| Compound | Symmetry | System | Method | Remark | Result |
|---|---|---|---|---|---|
| wurtzite AlN | - | nearest-neighbor V$_{\mathrm{Al}}$–Zr$_{\mathrm{Al}}$ pair | DFT-HSE06 | - | transition level above valence band (+2/+1) 0.09 eV; transition level below conduction band (+2/+1) 5.51 eV; transition level above valence band (+1/0) 1.02 eV; transition level below conduction band (+1/0) 4.58 eV; transition level above valence band (0/-1) 2.00 eV; transition level below conduction band (0/-1) 3.60 eV |
| (001)-oriented orthorhombic Nb$_{2}$C surface | No. 60 | top layer Nb, then C | DFT-r2SCAN | - | surface energy 3.3 J/m² |
| monoclinic ZrO2 | P21/c | Ta on Zr's site next to a vacancy of Zr | DFT-r2SCAN | the host may rearrange around Ta_Zr–v_Zr(+1); the host may rearrange around v_Zr(0); v_Zr can rearrange into a lower defect | binding energy (positive if they attract) (Ta_Zr(+1) + v_Zr(0) → Ta_Zr–v_Zr(+1)) 0.23 eV |
| (001)-oriented orthorhombic BaGdFe$_{2}$O$_{5}$ surface | No. 51 | top layer half a layer of Ba$_{2}$O$_{2}$, then Fe, from the bulk band edges | DFT-HSE06 | - | electron affinity 0.2 eV |